{"formula": "Ag diffusing along the (11-21)[1-100] STGB of hcp Ru", "xc": "RPBE", "remark": "the same calculation in r2SCAN missed its lab check", "migration energy of the substitutional silver–ruthenium vacancy complex along [1-100] [eV]": 1.60, "migration energy of the substitutional silver–ruthenium vacancy complex along [11-2-6] [eV]": 1.63}